crystal, symmetry, system, theory, remark, result, expt.
triclinic Sc2Mg2O5, "P-1, #2", -, DFT (r2SCAN), -, ΔHf -3.4 eV/atom, -
hexagonal GaMnCrNbC2, "P-6m2, #187", -, DFT (PBEsol), -, magnetization M 0.0 μB/atom, -
orthorhombic BiBaS2F, "Aem2, #39", -, r²SCAN+rVV10, -, volume per atom 25 Å³ per atom, -
monoclinic SbO5P, "C2/c, #15", -, diffusion Monte Carlo on cohesion (with LDA's fixed nodes), -, atomisation energy per atom calculated with diffusion QMC 4.86 eV/atom, -
isokite (CaMgPO4F), -, -, hybrid DFT (HSE06), -, calculated bandgap 7.7 eV, -
Co6Ir2B, P42/m, -, DFT (r2SCAN), -, shear modulus 68 GPa; elastic modulus (E) 184 GPa, -
triclinic Mn7Sc2, "P1, #1", -, DFT (r2SCAN), -, volume per atom 16 Å³ per atom, -
rhombohedral Co2Mo2Zr3Si2, "R-3m, #166", -, DFT (r2SCAN), -, volume per atom 17 Å³ per atom, -
tetragonal Pb2Mg3Na2 (101), "P4_2/mcm, #132", -, DFT (r2SCAN), -, surface energy per unit area 0.5 J/m², -
trigonal Ni3Sr4O9, "P321, #150", -, r²SCAN+U, the magnetic order is undecided, maximum atomic magnetic moment μ_max 1.69 Bohr magnetons; μ0M 0.04 T; min(E_non-FM) − EFM 0.0 meV per magnetic atom, -
Pd6VSe2S6, R3, -, DFT (r2SCAN), -, volume per atom 19 Å³ per atom, -
orthorhombic FeY2S5, "Pnnm, #58", -, r²SCAN+rVV10, -, volume per atom 19 Å³ per atom, -
tetragonal BeMn2 (321), "I4/mcm, #140", -, DFT (r2SCAN), -, surface energy per unit area 2.3 J/m², -
monoclinic CdPbCs2Se4, "C2, #5", -, DFT (r2SCAN), -, magnetization M 0.0 μB/atom, -
PbIn4Te3, I4/mcm, -, r²SCAN+rVV10, -, shear modulus 17 GPa; elastic modulus (E) 43 GPa, -
cubic FeMo3 (210), "Pm-3n, #223", -, DFT (PBEsol), -, work function φ 4.5 eV, -
MnPdGa, P63/mmc, (11-20) surface, DFT (r2SCAN), -, work function φ 4.7 eV, -
trirutile Ta2CoO6, -, -, r²SCAN+U, -, maximum atomic magnetic moment μ_max 2.63 Bohr magnetons; μ0M 0.00 T; min(E_non-FM) − EFM -3 meV per magnetic atom, -
Bi2O3, Pnma, -, DFT (r2SCAN), -, ΔHf -1.2 eV/atom, Bi2O3 (P21/c): formation enthalpy -584 kJ/mol
monoclinic Fe3SrRbO6, "P2_1, #4", -, r²SCAN+U, -, shear modulus 17 GPa; elastic modulus (E) 45 GPa, -
Cu2ZnAs2, P1, -, r²SCAN+rVV10, -, ρ 6.23 g/cm3; ΔE vs. competing phases 58 meV atom⁻¹; cohesion energy 3.28 eV/atom; N(EF) 0.14 per eV per atom, -
orthorhombic Ti2FeSr2N5, "Immm, #71", -, DFT (r2SCAN), -, magnetization M 0.0 μB/atom, -
rhombohedral CrAl3O6, "R-3, #148", -, hybrid DFT (HSE06), -, calculated bandgap 5.7 eV, -
trigonal Ni3ZnO4, "P-3m1, #164", -, r²SCAN+U, -, ΔHf -1.3 eV/atom, -